Computed values

With r2SCAN (VASP), we obtain for Hf_Ag at the (111) CTB in cubic Ag in #225 (remark: not checked against measurements) a segregation energy at the site closest to the fault plane (negative = bound) of 0.025 eV and a segregation energy at the lowest-energy site near the fault (negative = bound) of -0.003 eV. With RPBE on r2SCAN geometries, we obtain for Nb substituting for Al at the (111) superlattice intrinsic stacking fault (SISF) in cubic Al3Sc in #221 (R = 1/3[-1-12]) (remark: not checked against measurements) a segregation energy to the near-fault site favored by r2SCAN, though not by this method, with negative values indicating binding of -0.146 eV. Calculations on Fe on In's site at the coherent twin boundary on (111) in InP in F-43m (a rotation twin, charge 0) with r2SCAN (VASP) (remark: not checked against measurements) yield a segregation energy at the site closest to the fault plane (negative = bound) of -0.004 eV. Calculations on Ni in place of one Al atom 2.9 Å below the Al-terminated NiAl(100) surface with rev-vdW-DF2 (remark: this method missed its lab check on pure metals) yield an impurity segregation energy, E(this site) − E(same site type 5.7 Å deep) of -0.29 eV. With RPBE on rescaled rev-vdW-DF2 geometries, we obtain for Ir in place of one Si atom 0.6 Å below the Co/Si-terminated CoSi(100) surface (remark: the same calculation in rev-vdW-DF2 missed its lab check on pure metals) an impurity segregation energy, E(this site) − E(same site type 4.4 Å deep) of -0.66 eV. Calculations on one palladium atom incorporated in delta-phase Ni2Si at the silicon lattice site 0.6 Å below the (100) surface terminated by nickel (unit cell with b < a < c) with r2SCAN+rVV10 on rescaled rev-vdW-DF2 geometries (remark: the same calculation in rev-vdW-DF2 missed its lab check on pure metals) yield an impurity segregation energy, E(this site) − E(same site type 3.5 Å deep) of 0.00 eV. With HSE06 on r2SCAN geometries (VASP), we obtain for Na replacing Cd at the I_2 fault, (0001) plane, in hexagonal CdSe in #186 (charge state -1) (remark: not checked against measurements; uncertain by about 0.01 eV from the potential step across the fault) a dopant segregation energy at the site closest to the fault plane, taken from the side of the polar fault with the lower dopant energy, negative values meaning segregation is favored of 0.033 eV and a dopant segregation energy at the most favorable site near the fault, taken from the side of the polar fault with the lower dopant energy, negative values meaning segregation is favored of 0.008 eV. With HSE06 on r2SCAN geometries, we obtain for interstitial Li at the (4,2) single Shockley stacking fault on the (0001) plane of hexagonal SiC in #186 (6H polytype, Zhdanov stacking sequence running towards the silicon face, in the +1 charge state) (remark: not checked against measurements) a ΔE_seg, lowest-energy site close to the fault middle, measured from the energetically favoured side of the polar fault, negative when bound of 0.000 eV. With PBEsol on rescaled r2SCAN geometries (VASP), we obtain for As-site N at the (111) ESF in cubic GaAs in #216 (charge state 0) (remark: not checked against measurements) a segregation energy at the site closest to the fault plane (negative = bound) of 0.018 eV and a segregation energy to the near-fault site favored by r2SCAN, though not by this method, with negative values indicating binding of 0.010 eV.